Simulation summary

Calculations on Zn2AuLaSi (space group Imm2, orthorhombic) with HSE06 hybrid DFT yield a computed bandgap energy of 0.0 eV.
With HSE06+D3, we obtain for C7H6As2 (space group P21, monoclinic) a computed bandgap energy of 2.5 eV.
Calculations on BiYRbH (space group R3m, rhombohedral) with HSE06 hybrid DFT yield a computed bandgap energy of 2.3 eV.
With MS-PBEl, we obtain for Ga4CoSc5 (space group P4/mmm, tetragonal) (-3% biaxial strain in the (001) plane) a computed bandgap energy of 0.0 eV.
With rSCAN, we obtain for RuCr (space group Pm-3m, cubic) a computed bandgap energy of 0.0 eV.
Calculations on PbAgSeF (space group P4/nmm, tetragonal) (+1% biaxial strain in the (001) plane) with r2SCAN+rVV10 yield a computed bandgap energy of 1.4 eV.
Calculations on CoPt12Ni3 (space group P4/mmm) with r2SCAN meta-GGA yield a computed bandgap energy of 0.0 eV.
Calculations on Mg5CdTe6 (space group P3m1, trigonal) with HSEsol yield a computed bandgap energy of 2.5 eV.
Calculations on PbAlPd2 (space group P21/c, monoclinic) with HISS+SOC yield a computed bandgap energy of 0.0 eV.
Calculations on CB4Cl6O (space group R3m) (at 1 GPa) with DD-RSH-CAM yield a computed bandgap energy of 7.2 eV.
With MS0, we obtain for MgScTi4Co6 (space group I4/mmm) a computed bandgap energy of 0.0 eV.
With HSE06 hybrid DFT, we obtain for SnCdP2 chalcopyrite (+1.5% biaxial strain in the (001) plane) a computed bandgap energy of 1.1 eV. In the lab, unstrained SnCdP2 (I-42d) shows a band gap of 1.23 eV (77 K, direct, A transition, photoluminescence).
With evGW@r2SCAN, we obtain for C6H3Cl3 (space group C2/c, monoclinic) (-2.4% biaxial strain in the (001) plane) a computed bandgap energy of 7.0 eV.
Calculations on Re3NbS4Se4 (space group P-6m2, hexagonal) with v2-sregTM yield a computed bandgap energy of 0.0 eV.
Calculations on HfSrO3 (space group R-3c, rhombohedral) with MS-B86bl yield a computed bandgap energy of 4.4 eV. In experiments on HfSrO3 (cubic perovskite, Pm-3m), the band gap is 6.1 eV.
With r2SCAN meta-GGA, we obtain for Au5LaS4 (space group P-1) a computed bandgap energy of 1.2 eV.